Simulation summary

Sr2HgP2 [No. 36], Sb replacing P (8-fold site), 1 out of 12; GGA-PBEsol; substitution energy E_sub: 0.33 eV
Mg5ZnGa2 [No. 194], Au replacing Mg (4-fold site), 1 out of 30; r2SCAN+SOC (remark: doubtful: it includes the strain energy of another functional's geometry); substitution energy E_sub: -0.76 eV
BaAuSn [No. 194], Bi replacing Sn, 1 out of 8; MACE-MPA-0 (machine-learned potential); substitution energy E_sub: -0.35 eV
RhTaO4 [No. 13], Pt replacing Rh, 1 out of 4; LDA (remark: doubtful: it includes the strain energy of another functional's geometry); substitution energy E_sub: 1.66 eV
GeSe2 [I-42d], Sn substituting for Se, 1 in 32; GGA-PBEsol; substitution energy E_sub: 0.68 eV
6R-TaS2 [R3m], As substituting for Ta (site 2 of 2), 1 in 8; SevenNet-l3i5 (machine-learned potential) (remark: doubtful: it includes the strain energy of another functional's geometry); substitution energy E_sub: 4.34 eV
MgZnSe2 [No. 26], Cl replacing Se (site 2 of 2), 1 out of 16; LDA (remark: doubtful: it includes the strain energy of another functional's geometry); substitution energy E_sub: 0.97 eV
Al6P5Sb [P3m1], Si substituting for P (site 5 of 5), 1 in 15; WC (remark: doubtful: it includes the strain energy of another functional's geometry); substitution energy E_sub: 1.74 eV